Mg₃RhCu₂ in P3̄m1, trigonal
functional: GGA-PBEsol
enthalpy of formation: -0.19 eV/atom

In₅GaP₅As in Cm, monoclinic, Al-on-In substitution (site 1 of 5), 1 out of 15
functional: HSE
calculated largest energy gap near the Fermi level: 1.383 eV
calculated energy of the lowest unoccupied state relative to the highest occupied state: 1.383 eV

Mo₂S₂SeTe in C2/m, monoclinic
functional: rVV10
lowest zone-centre optic mode frequency (negative when imaginary): 21.53 1/cm

Ga₄Al₄As₇Sb in Cm, monoclinic, neutral Al vacancy (site 1 of 4), 32-site supercell
functional: r²SCAN
calculated largest energy gap near the Fermi level: 1.022 eV
calculated energy of the lowest unoccupied state relative to the highest occupied state: 0.000 eV